DFT results

Q: What does PBEsol give for Fe5PtCoNi3 intermetallic [#99] (+0.8% (001) biaxial strain)?
A: The DOS near E_F (about ±0.2 eV) is 0.883 states/eV per atom, the spin polarization P close to the Fermi level is -53.90 %, the largest local magnetic moment (spin contribution) is 2.688 μ_B, the elastic strain energy is 1.216 meV atom⁻¹ and the direction-averaged in-plane stress σ_ip (positive for tension) is 1.709 GPa.

Q: What does PBEsol give for the calcium indium antimonide CaIn2Sb [#123] (3 GPa)?
A: The DOS near E_F (about ±0.2 eV) is 0.440 states/eV per atom.

Task: estimate the PBEsol result for Ce2Se2BrCl [P-4m2] (-2% uniaxial strain along [001]).
Answer: DOS near E_F (about ±0.2 eV) 2.906 states/eV per atom, spin polarization P close to the Fermi level 97.64 %, largest local magnetic moment (spin contribution) 0.929 μ_B, elastic strain energy 3.973 meV atom⁻¹ and uniaxial stress (tension positive) -2.440 GPa

Task: estimate the LDA result for RuBi2 [Pnnm].
Answer: DOS near E_F (about ±0.2 eV) 0.256 states/eV per atom and E − E(C2/m) -27.56 meV atom⁻¹

Q: What does HSE06 give for LaLuP2 [P4/mmm]?
A: The DOS near E_F (about ±0.2 eV) is 0.032 states/eV per atom.

Task: estimate the EV93 result for Mn3Pb intermetallic [#194] (2 GPa).
Answer: DOS near E_F (about ±0.2 eV) 0.920 states/eV per atom, spin polarization P close to the Fermi level -45.92 % and largest local magnetic moment (spin contribution) 3.579 μ_B

Task: estimate the r2SCAN+rVV10 result for Mo5Pt3Ni2 intermetallic [#8] (10 GPa).
Answer: DOS near E_F (about ±0.2 eV) 0.782 states/eV per atom

Task: estimate the LDA result for Zr3Ti3Sn2Ga [P-62m].
Answer: DOS near E_F (about ±0.2 eV) 0.879 states/eV per atom

Task: estimate the HSE03 result for RuNiCo4 [C2/m].
Answer: DOS near E_F (about ±0.2 eV) 0.337 states/eV per atom, spin polarization P close to the Fermi level -39.00 % and largest local magnetic moment (spin contribution) 2.133 μ_B

Task: estimate the LDA result for VWCN [P3m1] (-1.6% uniaxial strain along [1-100]).
Answer: DOS near E_F (about ±0.2 eV) 0.552 states/eV per atom

Task: estimate the PBEsol result for Sn2SiGe5C2 [Cm] (+1% biaxial strain in the (001) plane).
Answer: DOS near E_F (about ±0.2 eV) 0.079 states/eV per atom, elastic strain energy 1.546 meV atom⁻¹ and direction-averaged in-plane stress σ_ip (positive for tension) 1.444 GPa

Q: What does r2SCAN give for the tin mercury zinc telluride SnHg2ZnTe4 [#160]?
A: The DOS near E_F (about ±0.2 eV) is 0.248 states/eV per atom.